Simulation summary

Crystal & Symmetry & System & Method & Result & experiment \\
\hline
ordered Rb$_2$AgSb$_{0.5}$As$_{0.5}$ & Amm2 & - & r²SCAN+rVV10 & first-neighbor distance r(Ag–As) 2.54 Å; first-neighbor distance r(Ag–Sb) 2.69 Å; closest Rb–Rb contact distance 3.52 Å; first-neighbor distance r(Rb–As) 3.60 Å & - \\
Dy$_2$Zn(SO$_4$)$_2$(TeO$_3$)$_2$ & P-1 & - & r2SCAN meta-GGA & elastic stiffness C24 0.1 GPa; elastic stiffness C25 -9.1 GPa; elastic stiffness C26 -2.0 GPa; elastic stiffness C34 8.4 GPa; elastic stiffness C35 -0.9 GPa; elastic stiffness C36 11.6 GPa & - \\
monoclinic AlNbO$_4$ & - & - & HSE06 hybrid DFT & calculated smallest direct gap 5.36 eV; calculated electronic band gap E$_g$ with SOC included 5.12 eV & - \\
NbNi3Ga2 & P4/mmm & - & r2SCAN meta-GGA & average net Bader charge per Nb atom 0.88 e; average net Bader charge per Ni atom -0.50 e; average net Bader charge per Ga atom 0.32 e & - \\
Na$_2$CeUCl$_8$ & P2/m & - & r²SCAN+U & opposite-spin valence band edge below the VBM 2.91 eV; opposite-spin CBM relative to the overall CBM 0.86 eV & - \\
MgPdAgGe & F-43m & - & r2SCAN meta-GGA & Pd 4d PDOS at E$_F$ (states/eV/Pd atom) 0.19; Ag 4d PDOS at E$_F$ (states/eV/Ag atom) 0.048; Ge 4s PDOS at E$_F$ (states/eV/Ge atom) 0.070; Ge 4p PDOS at E$_F$ (states/eV/Ge atom) 0.48 & - \\
ScFe$_2$BP & I4mm & - & r2SCAN meta-GGA & unscreened free-electron (Drude) plasma energy 3.75 eV; minimum unscreened plasma energy over polarizations 3.30 eV; lowest volume plasmon energy E$_p$ 19.38 eV; solar energy absorption of an opaque layer 46 %; visible transmittance T$_{vis}$ at a film thickness of 10 nm 26 %; hyperbolic bandwidth 0.00 eV & - \\
YMgRhSi$_2$ & C2/m & - & r2SCAN meta-GGA & E$_f$ -0.7 eV per atom & - \\
CsYSeS & P6$_3$mc & - & r²SCAN+rVV10 shifted to the HSE06 gap & lowest photon energy with direct absorption coefficient α$_{dir}$ ≥ 1 μm⁻¹ 3.54 eV; calculated absorption onset relative to the band gap 0.73 eV; lowest photon energy with direct absorption coefficient α$_{dir}$ ≥ 10 μm⁻¹ 3.71 eV; α at 589 nm (direct transitions only) 0.00 per μm; maximum theoretical PV efficiency for a 0.5-micrometer-thick absorber (direct absorption only) 0.8 % & - \\
Yb$_3$InC & Pm-3m & - & r2SCAN meta-GGA & volumetric mass density 9.19 g/cc & - \\
Tl$_2$UZrO$_6$ & Fm-3m & - & r2SCAN meta-GGA & electron effective mass 11.00 m₀ & - \\
RbPbTaO$_4$ & P2$_1$/m & - & HSE06 hybrid DFT & calculated smallest direct gap 4.75 eV; calculated electronic band gap E$_g$ with SOC included 4.57 eV; calculated min. direct gap (incl. SOC) 4.61 eV & - \\
LiSrPuSe$_3$ & P2$_1$/m & - & HSE06 hybrid DFT & calculated VBM–CBM gap 1.6 eV & - \\
CrMoF$_5$ & P2$_1$/c & - & r²SCAN+U & first-neighbor distance r(Cr–F) 1.94 Å; first-neighbor distance r(Mo–F) 2.02 Å & - \\
WRuRhPt & Pmmm & - & r2SCAN meta-GGA & E$_f$ -0.2 eV per atom & - \\
PtSe$_2$ & R-3m & - & HSE06 hybrid DFT & calculated VBM–CBM gap 0.8 eV & PtSe2 (1T, P-3m1): band gap = 0.62 eV (film, bilayer, scanning tunneling spectroscopy) \\
Co$_2$Si$_3$ & P-3m1 & - & r2SCAN meta-GGA & first-neighbor distance r(Co–Si) 2.25 Å & - \\
SrLa$_2$SnO$_6$ & R3 & Mössbauer signal from 119Sn nuclei & r2SCAN meta-GGA & isomeric shift of Sn referred to CaSnO$_3$ or SnO$_2$ 0.16 mm/s; quadrupole splitting ΔE$_Q$ of Sn -0.10 mm/s; EFG tensor eigenvalue V$_{zz}$ for Sn 1.25 ×10²¹ V/m²; asymmetry parameter η of the Sn EFG tensor 0.00 & - \\
Ti$_4$CuAuN$_2$ & P-6m2 & - & r2SCAN meta-GGA & spectral reflectance R(λ) at 450 nm 50 %; spectral reflectance R(λ) at 550 nm 51 %; spectral reflectance R(λ) at 633 nm 52 %; spectral reflectance R(λ) at 650 nm 51 % & - \\
LiSr$_2$PuO$_6$ & P2$_1$/c & - & r2SCAN meta-GGA & Pu-projected spin moment magnitude from a calculation with spin-orbit coupling 1.06 μ_B & - \\
Sr$_7$TeI$_{12}$ & R-3 & - & r²SCAN+rVV10 & 5s-projected electron count per Te site in the occupied bands 1.9; occupied Te 5s band centre relative to the VBM -9.00 eV; 5p-projected electron count per Te site in the occupied bands 5.5; occupied Te 5p band centre relative to the VBM -0.50 eV; 5p-projected electron count per I site in the occupied bands 5.7; occupied I 5p band centre relative to the VBM -1.08 eV & - \\
RbNa2PmI6 & R3 & - & r²SCAN+rVV10 & volume per atom 42 Å³/atom & - \\
Ti$_2$NiCu$_3$ & Fddd & - & r2SCAN meta-GGA & average net Bader charge per Ti atom 1.28 e; average net Bader charge per Ni atom -0.99 e; average net Bader charge per Cu atom -0.52 e & - \\
YBi$_3$V$_4$O$_{16}$ & C222 & - & HSE06 hybrid DFT & calculated VBM–CBM gap 4.0 eV & - \\